HLE16 gives substitutional Se on the Cu site (site 2 of 2) in kesterite copper zinc germanium sulfide (1/8 substitution) a total spin moment per cell of 1 μB and a largest local magnetic moment (spin contribution) of 0.321 μB.
DFT (PBEsol) gives orthorhombic Hf4Zr2VSb2 in Amm2 a DOS near E_F (about ±0.4 eV) of 0.805 states/eV per atom, a Hill-averaged shear modulus G_H of 46.89 GPa, a polycrystalline Young's modulus (Hill) of 124.4 GPa, a highest Γ-point phonon frequency of the simulation cell of 269.8 cm^-1, a ΔE_mix vs. P-62m Zr6VSb2 and P-62m Hf6VSb2 of 19.80 meV/atom and a Poisson's ratio (Hill) of 0.326.